Simulation summary

Formula, Space group, Method, States at the Fermi level [per eV per atom]
rock-salt InTe, -, r2SCAN+rVV10, 0.45
Ca₂Ni₁₂Cu₅, No. 166, r2SCAN, 1.14
CaCo₂O₂(PO₄)₂, No. 70, r2SCAN+U, 0.21
Fe₃NiIr₂, No. 65, r2SCAN, 0.50
Mn₂Pd₅Ge, No. 55, r2SCAN, 0.21
LuPtGa, No. 62, r2SCAN, 0.44
RbTl₃Mn₂Cl₉, No. 164, r2SCAN+U+rVV10, 0.15
Mg₆PtZn, No. 139, r2SCAN, 0.28
NiAuSn, No. 216, r2SCAN, 0.50
SrRhInSn, No. 160, r2SCAN, 0.52
TiCo2Sn2, Pmmn, r2SCAN, 0.29
YMg4S5, I4/mmm, r2SCAN, 0.15